{"formula": "ordered Ga0.875Al0.125Sb", "sg": "F-43m", "case": "temperature: 300", "xc": "Boltzmann equation in PET-MAD, on a structure that the potential relaxed and DFT didn't", "Γ_4ph/Γ_total of heat-carrying modes (300 K, BTE, ML potential) [%]": 20.0, "thermal-conductivity-weighted median phonon mean free path at 300 K from the BTE with a machine-learning interatomic potential [nm]": 1283.9, "lattice thermal conductivity along the a axis at 300 K from the Boltzmann transport equation with a machine learning interatomic potential [W m-1 K-1]": 38.77, "κ_L along b at 300 K (BTE, MLIP) [W m-1 K-1]": 38.77, "c-axis phonon thermal conductivity κ_ph at T = 300 K (Boltzmann transport equation, MLFF) [W m-1 K-1]": 38.77}